DFT results

According to r2SCAN meta-GGA, Cs6 Pd1 Sn2 (0001) (space group R-3m) has a WF of 1.6 eV.
According to RPBE, Ag2 Pd1 S1 (130) (space group Cmcm) has a WF of 4.3 eV.
According to r2SCAN meta-GGA, In1 Li2 Rh1 (110) (space group F-43m) has a WF of 3.8 eV.
According to r2SCAN+rVV10, the (11-20) surface of Zr5Pb3 (space group P63/mcm) has a WF of 4.5 eV.
At the r2SCAN meta-GGA level, Ge2 Sr1 Zn1 (001) (space group Cmcm) shows a WF of 3.6 eV.
At the r2SCAN meta-GGA level, Pr2 Sc1 Si2 (211) (space group P4/mbm) shows a WF of 3.2 eV.
At the r2SCAN+rVV10 level, La4 N3 (101) (space group C2/m) shows a WF of 2.4 eV.
At the r2SCAN meta-GGA level, the (113) surface of Sc2PdGa8 (space group P4/mmm) shows a WF of 4.4 eV.
According to r2SCAN+rVV10, the (100) surface of Nd4GeS3 (space group I4/mmm) has a WF of 2.8 eV.
At the r2SCAN meta-GGA level, B3 Pd16 (110) (space group C2/c) shows a WF of 4.8 eV.
According to r2SCAN meta-GGA, N1 Ti1 V2 (130) (space group C222_1) has a WF of 3.5 eV.
At the r2SCAN meta-GGA level, Ga1 Pd2 Zr1 (111) (space group Fm-3m) shows a WF of 4.7 eV.
At the r2SCAN meta-GGA level, Al1 Ca1 Mg11 (011) (space group C2/m) shows a WF of 3.6 eV.
At the r2SCAN meta-GGA level, the (010) surface of Mn5Ir (space group Cmmm) shows a WF of 4.2 eV.
According to r2SCAN meta-GGA, the (011) surface of YAlSi (space group Cmcm) has a WF of 3.9 eV.
At the r2SCAN+rVV10 level, the (20-25) surface of Mg3In (space group R-3m) shows a WF of 3.9 eV.
At the r2SCAN meta-GGA level, the (105) surface of NdCo2Ge2 (space group I4/mmm) shows a WF of 3.6 eV.
According to r2SCAN meta-GGA, the (100) surface of LiRh2Si2 (space group P4/mbm) has a WF of 3.6 eV.
According to r2SCAN meta-GGA, Bi4 Hg1 Pd6 Sr1 (100) (space group P-1) has a WF of 4.0 eV.
Experimentally, TaB (Cmcm) has a work function of 2.89 eV. According to r2SCAN meta-GGA, the (131) surface of TaB (space group Cmcm) has a WF of 3.7 eV.
At the r2SCAN meta-GGA level, Cu3 Ni1 O6 (021) (space group Cmmm) shows a WF of 6.4 eV.
At the r2SCAN meta-GGA level, the (110) surface of Ni8ZnSi2 (space group Immm) (no spin) shows a WF of 4.5 eV.
At the r2SCAN meta-GGA level, Cu2 Ga3 Hf2 (001) (space group Cmcm) shows a WF of 4.5 eV.
According to r2SCAN meta-GGA, Au12 Cu6 Li1 (21-31) (space group R-3) has a WF of 4.8 eV.
At the r2SCAN meta-GGA level, the (221) surface of W3Re (space group Pm-3n) shows a WF of 4.5 eV.
According to r2SCAN meta-GGA, Al2 La1 Pt2 (103) (space group I4/mmm) has a WF of 3.7 eV.
According to r2SCAN+rVV10, In3 Sb1 Se2 (211) (space group I4/mmm) has a WF of 4.4 eV.
According to r2SCAN+rVV10, Bi1 In1 Sn2 (101) (space group Pmmn) has a WF of 4.0 eV.
According to r2SCAN meta-GGA, Ge1 Pt3 (112) (space group I4/mcm) has a WF of 5.1 eV.
At the r2SCAN meta-GGA level, Ge2 Pt1 (331) (space group Fm-3m) shows a WF of 4.7 eV.
According to r2SCAN meta-GGA, the (110) surface of LaPt2Zn9 (space group I41/amd) has a WF of 3.6 eV.
At the r2SCAN+rVV10 level, the (101) surface of TiAuAl2 (space group P4/mmm) shows a WF of 4.3 eV.